H2O on (CH3)3CN/Mo(321) at a precoverage of 3.0 (CH3)3CN/nm², cell cross-section 1.67 nm^2 | rev-vdW-DF2 (remark: this method missed its lab check on clean surfaces; the layer rearranges into a lower form than its reference; the search may have missed a lower arrangement of the layer) | chemisorption or physisorption energy (negative if bound): -0.77 eV
TaF5 adsorbed on Al-terminated Al3Ta(110) precovered with 2.9 C2H5 per nm², 1.4 nm² cell | rev-vdW-DF2 (remark: this method missed its lab check on clean surfaces) | chemisorption or physisorption energy (negative if bound): -2.11 eV | shift in adsorption energy vs. the clean surface (positive if weaker): 0.10 eV
Co(CO)4 adsorbed on Co/Si-terminated CoSi(100) precovered with 5.1 CH3 per nm², 1.17 nm² cell | rev-vdW-DF2 (remark: this method missed its lab check on clean surfaces; a pose with a barely broken bond is lower; an adsorbed state may be short-lived; it may split as it lands) | chemisorption or physisorption energy (negative if bound): -2.27 eV
Si2Cl6 adsorbate on the Si termination of Mo3Si(110) with an existing N(CH3)2 adlayer (3.0 N(CH3)2 nm⁻²), cell cross-section 1.35 nm^2 | rev-vdW-DF2 (remark: this method missed its lab check on clean surfaces) | chemisorption or physisorption energy (negative if bound): -0.45 eV
O3/Ru(10-15) with 1.8 acac nm⁻² preadsorbed, 1.69 nm² cell, acac: acetylacetonate | RPBE//rev-vdW-DF2 (remark: the same calculation in rev-vdW-DF2 missed its lab check on clean surfaces; the program warned about an electronic state; includes a transfer of charge that depends on the cell, and is probably overstated; an adsorbed state may be short-lived; only a state on top of the layer, and a chemisorbed one may have been missed; it may split as it lands) | chemisorption or physisorption energy (negative if bound): -0.51 eV
Ir(acac)(CO)2 adsorbed on Ir(211) precovered with 2.2 B per nm², 1.82 nm² cell, acac: acetylacetonate | rev-vdW-DF2 (remark: this method missed its lab check on clean surfaces) | chemisorption or physisorption energy (negative if bound): -3.53 eV
OH adsorbed on H-terminated 4H-SiC(000-1), with one H on each top C atom, adsorbed without dissociation, 1.02/nm² | RPBE-D3//r2SCAN+rVV10 (remark: not checked against measurements; a bond of the surface opens) | E_slab+ads − E_slab − E_ads,free: -1.45 eV
SiH2Cl2 on clean Ag(111), adsorbed without dissociation, 0.87/nm² | vdW-DF2 (remark: the same calculation in r2SCAN+rVV10 missed its lab check) | E_slab+ads − E_slab − E_ads,free: -0.31 eV
adsorption structure of HfI4 on bare, non-hydroxylated m-HfO2(-111), adsorbed without dissociation, 0.76/nm² | ωB97M-V//r2SCAN+rVV10 (remark: not checked against measurements) | E_slab+ads − E_slab − E_ads,free: -4.31 eV
H2 on GaN(0001) where each top Ga atom carries either OH (three in four) or H2O (one in four), adsorbed without dissociation, 0.95/nm² | HSE06-D3//r2SCAN+rVV10 (remark: not checked against measurements; the slab has an unscreened polarization field; the surface is metastable, as it has a lower form) | E_slab+ads − E_slab − E_ads,free: -0.09 eV
Rh(C2H4)2(acac) adsorbed on Rh(111) precovered with 11.4 Al per nm², 1.57 nm² cell, acac: acetylacetonate | rev-vdW-DF2 (remark: this method missed its lab check on clean surfaces; the surface itself rearranges; it may split as it lands; the layer has a lower arrangement that the search missed; the search may have missed a lower arrangement of the layer) | chemisorption or physisorption energy (negative if bound): -4.71 eV
SiHCl3 adsorbed on the Ru/Si-terminated (110) facet of RuSi with CsCl-type structure at an F precoverage of 12.3 per nm², cell cross-section 0.97 nm^2 | r2SCAN+rVV10//rev-vdW-DF2 (remark: the same calculation in rev-vdW-DF2 missed its lab check on clean surfaces; the surface itself rearranges; the layer rearranges into a lower form than its reference; may include a further rebuilding of the surface) | chemisorption or physisorption energy (negative if bound): -0.49 eV
C2H4 on hydroxylated β-Ga2O3(010) with 5.8 nm⁻² terminal and 5.8 nm⁻² bridging OH, adsorbed without dissociation, 0.73/nm² | HSE06-D3//r2SCAN+rVV10 (remark: not checked against measurements) | E_slab+ads − E_slab − E_ads,free: -0.38 eV
XeF2 on bare hex-La2O3(0001), adsorbed without dissociation, 0.83/nm² | ωB97M-V//r2SCAN+rVV10 (remark: not checked against measurements; at best metastable, as a reacted form is lower in r2SCAN+rVV10) | E_slab+ads − E_slab − E_ads,free: -0.57 eV
MoCl5 adsorbed on H-terminated Ge(100)-(2×1) with one H per dimer atom, adsorbed without dissociation, 0.78/nm² | r2SCAN+rVV10 (remark: not checked against measurements; the gap nearly closes, so it's sensitive to the cell and method) | E_slab+ads − E_slab − E_ads,free: -0.92 eV
SiH2Cl2 adsorbed on Si-terminated CoSi2(111) with 4.0 Cp groups per nm² adsorbed beforehand, cell cross-section 1.49 nm^2 | optB88-vdW//rev-vdW-DF2 (remark: the same calculation in rev-vdW-DF2 missed its lab check on clean surfaces; the layer has a lower arrangement that the search missed) | chemisorption or physisorption energy (negative if bound): -0.58 eV